DFT results

r2SCAN+rVV10 run on ZnCuBa2 (P63/mmc) finished: elastic stiffness C11 = 30.1 GPa, elastic stiffness C12 = 22.0 GPa, elastic stiffness C13 = 7.9 GPa, elastic stiffness C33 = 19.6 GPa, elastic stiffness C44 = 3.3 GPa
r2SCAN run on diyttrium carbide (P63/mmc) finished: plasma frequency ωp = 2.33 eV, Fermi-surface rms average of vF = 3.44 ×10⁵ m/s, electrical resistivity times electron MFP = 32.0 ×10⁻¹⁶ Ω m², lowest free-carrier plasma energy = 2.10 eV, maximum plasma frequency = 2.43 eV, resistivity scaling figure of merit ρλ for the best axis = 28.4 ×10⁻¹⁶ Ω m²
r2SCAN run on Ca3Zn4Ge2 (C2/m) finished: g(EF) = 0.29 per eV per atom
r2SCAN+rVV10 run on Sn4As2P (I-42m) finished: Sn 5s contribution to N(EF) in states per eV per Sn atom = 0.18, Sn 5p contribution to N(EF) in states per eV per Sn atom = 0.32, As 4s contribution to N(EF) in states per eV per As atom = 0.031, As 4p contribution to N(EF) in states per eV per As atom = 0.62, P 3p contribution to N(EF) in states per eV per P atom = 0.27
r2SCAN+rVV10 run on MnBi4Te7 (C2/m) finished: distance between the nearest manganese and tellurium atoms = 2.79 Å, distance between the nearest bismuth and tellurium atoms = 2.95 Å
r2SCAN+rVV10 run on Bi2Ba6NS (Fm-3m) finished: distance between the nearest barium and nitrogen atoms = 2.70 Å, distance between the nearest barium and sulfur atoms = 3.01 Å, distance between the nearest barium and bismuth atoms = 4.04 Å
r2SCAN run on Fe4Nb3Ge4 (Immm) finished: magnetization M = 0.0 μ_B/atom
r2SCAN+rVV10 run on C6H4Cl2N2O2 (P21/c) finished: electron density-of-states effective mass = 5.7 m₀, electron effective density of states (Nc) at 300 K = 3.4e+20 cm⁻³, gap to the next-higher conduction band = 0.00 eV, effective mass of a hole (m*h) = 11 m₀, valence-band density-of-states effective mass = 11 m₀, 300 K effective density of valence-band states NV = 8.9e+20 cm⁻³
r2SCAN+rVV10 run on GaCm3Br3 (Pm-3m) finished: calculated band gap Eg = 0.0 eV
r2SCAN run on Pd8Si2Se (C2/m) finished: bare Drude plasma energy = 4.19 eV, smallest principal Drude plasma energy ħω_p = 3.28 eV, lowest plasmon energy ħω_pl = 17.04 eV, negative of the ratio of the real to the imaginary part of the permittivity at 633 nm = 0.18, opaque-surface solar absorptance α_sol = 40 %, visible transmittance T_vis at a film thickness of 10 nm = 26 %
r2SCAN run on Mg2Ir2Ga (P4/mbm) finished: plasma frequency ωp = 4.13 eV, Fermi-surface rms average of vF = 8.27 ×10⁵ m/s, electrical resistivity times electron MFP = 26.0 ×10⁻¹⁶ Ω m², lowest free-carrier plasma energy = 2.73 eV, maximum plasma frequency = 6.02 eV, resistivity scaling figure of merit ρλ for the best axis = 12.8 ×10⁻¹⁶ Ω m²
r2SCAN+rVV10 run on C11H15NO4 (P21) finished: mean Bader basin volume V_Bader of C = 9.2 Å^3, mean Bader basin volume V_Bader of H = 5.5 Å^3, mean Bader basin volume V_Bader of O = 16.2 Å^3, mean Bader basin volume V_Bader of N = 10.6 Å^3